crystal  space group  case  theory  remark  result
SnZrO4  Cmmm, #65  -  DFT (r2SCAN)  -  r2SCAN Boltzmann-transport lattice thermal conductivity κl along the best-conducting direction at 300 K 39.16 W/(m K)
ZnLiCsTe2  I-4m2, #119  -  r²SCAN+rVV10  -  r2SCAN Boltzmann-transport lattice thermal conductivity κl along the best-conducting direction at 300 K 2.12 W/(m K)
Cd3HgSe4  P-43m, #215  -  r²SCAN+rVV10  -  r2SCAN Boltzmann-transport lattice thermal conductivity κl along the best-conducting direction at 300 K 1.19 W/(m K)
ZnBe3Te4  P-43m  -  DFT (r2SCAN)  -  r2SCAN Boltzmann-transport lattice thermal conductivity κl along the best-conducting direction at 300 K 24.37 W/(m K)
CaGeSe2  Pm, #6  -  r²SCAN+rVV10  -  r2SCAN Boltzmann-transport lattice thermal conductivity κl along the best-conducting direction at 300 K 5.63 W/(m K)
CsGaSe3  P21/c  -  r²SCAN+rVV10  -  r2SCAN Boltzmann-transport lattice thermal conductivity κl along the best-conducting direction at 300 K 0.47 W/(m K)
BeCaO2  P3121, #152  -  DFT (r2SCAN)  -  r2SCAN Boltzmann-transport lattice thermal conductivity κl along the best-conducting direction at 300 K 10.59 W/(m K)
olivine-type Mg2SiS4  -  -  DFT (r2SCAN)  -  r2SCAN Boltzmann-transport lattice thermal conductivity κl along the best-conducting direction at 300 K 6.55 W/(m K)
ZnSrOTe  P63mc, #186  -  DFT (r2SCAN)  -  r2SCAN Boltzmann-transport lattice thermal conductivity κl along the best-conducting direction at 300 K 5.89 W/(m K)
Cu2BaTe2  Pnma, #62  -  r²SCAN+rVV10  -  r2SCAN Boltzmann-transport lattice thermal conductivity κl along the best-conducting direction at 300 K 0.61 W/(m K)
Ca3Sn2O7  Cmc21  -  DFT (r2SCAN)  -  r2SCAN Boltzmann-transport lattice thermal conductivity κl along the best-conducting direction at 300 K 5.31 W/(m K)
Mg4Te3S  Pmm2, #25  -  r²SCAN+rVV10  -  r2SCAN Boltzmann-transport lattice thermal conductivity κl along the best-conducting direction at 300 K 9.53 W/(m K)
In2C3N6  R-3c, #167  -  DFT (r2SCAN)  -  r2SCAN Boltzmann-transport lattice thermal conductivity κl along the best-conducting direction at 300 K 6.62 W/(m K)
Ag2CdSiS4  I-4  temperature: 300  DFT (r2SCAN)  -  r2SCAN Boltzmann-transport lattice thermal conductivity κl along the best-conducting direction at 300 K 0.54 W/(m K); Tr(κL)/3 of the isotopically pure material at 300 K (BTE, r2SCAN functional) 0.51 W/(m K); four-phonon contribution to the total scattering rate of heat-carrying phonons at 300 K (BTE, r2SCAN) 36.4 %; phonon mean free path at 50% cumulative lattice thermal conductivity at 300 K (BTE, r2SCAN) 5.8 nm; κL along a at 300 K (BTE, r2SCAN) 0.54 W/(m K); r2SCAN lattice thermal conductivity κL in the b direction at 300 K from the phonon Boltzmann equation 0.54 W/(m K)
GaGd3O  Pnma, #62  temperature: 300  DFT (r2SCAN)  without scattering by electrons or spins; metallic, and in good metals electrons carry most of the heat; the lattice part leaves out scattering by electrons, so may be too high  r2SCAN Boltzmann-transport lattice thermal conductivity κl along the best-conducting direction at 300 K 2.41 W/(m K); Tr(κL)/3 of the isotopically pure material at 300 K (BTE, r2SCAN functional) 2.11 W/(m K); κL along a at 300 K (BTE, r2SCAN) 2.01 W/(m K); r2SCAN lattice thermal conductivity κL in the b direction at 300 K from the phonon Boltzmann equation 2.41 W/(m K); r2SCAN BTE lattice thermal conductivity along c at 300 K 1.87 W/(m K)
Ba2InO3Cl  P4/nmm  temperature: 300  DFT (r2SCAN)  -  r2SCAN Boltzmann-transport lattice thermal conductivity κl along the best-conducting direction at 300 K 2.75 W/(m K); Tr(κL)/3 of the isotopically pure material at 300 K (BTE, r2SCAN functional) 2.15 W/(m K); four-phonon contribution to the total scattering rate of heat-carrying phonons at 300 K (BTE, r2SCAN) 15.4 %; phonon mean free path at 50% cumulative lattice thermal conductivity at 300 K (BTE, r2SCAN) 18.8 nm; κL along a at 300 K (BTE, r2SCAN) 2.75 W/(m K); r2SCAN lattice thermal conductivity κL in the b direction at 300 K from the phonon Boltzmann equation 2.75 W/(m K)